Calculated properties

According to r2SCAN+rVV10, a neutral interstitial H atom (H_i) in rhodium gallium sulfide Rh5GaS8 [F222] (supercell size: 28 atoms) has a density of states within about 0.4 eV of the Fermi energy of 0.383 states/eV per atom.

At the rev-vdW-DF2 level, a neutral Bi vacancy (V_Bi) in cesium lutetium bismuth sulfide Cs2Lu2Bi2S [I4/mmm] (supercell size: 35 atoms) shows a density of states within about 0.4 eV of the Fermi energy of 0.189 states/eV per atom.

According to BEEF-vdW, an Ag substitutional on Ir (Ag_Ir) (site 2 of 4) in intermetallic La3Ir8In [Cm] (sublattice concentration 1/24) has a density of states within about 0.4 eV of the Fermi energy of 0.865 states/eV per atom.

According to OFR2, BaSrMgGa2As4 [Cm] has a density of states within about 0.4 eV of the Fermi energy of 0.139 states/eV per atom.

According to PBEsol, a neutral Zn-on-Y antisite defect (Zn_Y) (next to 4 Cu, 3 Ga and 1 Zn) in intermetallic Y4Cu2ZnGa [R-3m] (supercell size: 32 atoms) has a density of states within about 0.4 eV of the Fermi energy of 0.795 states/eV per atom.

At the LDA level, intermetallic TaNbRu4Rh2 [P4/mmm] shows a density of states within about 0.4 eV of the Fermi energy of 0.954 states/eV per atom.

According to revTPSS, L12 Ni3Ge [Pm-3m] has a density of states within about 0.4 eV of the Fermi energy of 0.667 states/eV per atom.

At the PBEsol level, a neutral Pt vacancy (V_Pt) (site 2 of 3) in intermetallic Pt5AgZn6 [Cmmm] (supercell size: 36 atoms) shows a density of states within about 0.4 eV of the Fermi energy of 0.234 states/eV per atom.

At the HSE12s level, Pt7Cu [Fm-3m] shows a density of states within about 0.4 eV of the Fermi energy of 0.840 states/eV per atom.

At the PBEsol level, a Br substitutional on O (Br_O) in rhombohedral perovskite LaNiO3 (sublattice concentration 1/24) shows a density of states within about 0.4 eV of the Fermi energy of 0.418 states/eV per atom, a total spin moment per cell of 0.000 μ_B and a maximum site-projected spin moment of 0.000 μ_B.

According to AM05, intermetallic NbVMo6 [P4/mmm] has a density of states within about 0.4 eV of the Fermi energy of 0.554 states/eV per atom.

At the r2SCAN-L level, a Ni substitutional on Pt (Ni_Pt) in cobalt platinum germanide CoPtGe4 [R-3m] (sublattice concentration 1/4) shows a density of states within about 0.4 eV of the Fermi energy of 0.335 states/eV per atom.